First-principles data

| crystal | symmetry | case | method | remark | result |
|---|---|---|---|---|---|
| hexagonal La2O3 | P-3m1 | interstitial H next to interstitial O, charge 0, spin 1/2, about Cs symmetry, nucleus: H with 1 O at 1.00 Å and 3 La at 2.70 to 2.81 Å, part of the defect, 3.08 Å from the atom with the most spin | HSE | this charge is never the stable one | isotropic component of the ¹H hyperfine tensor -9.01 MHz; axial component b of the ¹H hyperfine tensor (with A∥ = a + 2b) 14.1 MHz; atomic spin population (Voronoi partitioning) 0.013 electrons; l = 0 projected spin population in the atom's PAW sphere -0.002 electrons; l = 1 component of the spin population in the atom's PAW sphere 0.003 electrons |
| monoclinic (P21/c) HfO2 with Cd on 9.38% of the cation sites and compensating vacancies on 4.69% of the O sites | - | stress-free, one quasi-random Hf29Cd3O61 cell | r²SCAN+rVV10 | - | ρ 9.739 g cm⁻³; effective polar phonon frequency 332 cm⁻¹ |